Calculated properties

According to r2SCAN, trigonal Ti₃NbGa₂C₂ (P3m1) has a titanium 3d density of states at the Fermi energy per eV per titanium atom of 0.57, a niobium 4d density of states at the Fermi energy per eV per niobium atom of 0.67, a gallium 4s density of states at the Fermi energy per eV per gallium atom of 0.017, a gallium 4p density of states at the Fermi energy per eV per gallium atom of 0.12 and a carbon 2p density of states at the Fermi energy per eV per carbon atom of 0.027.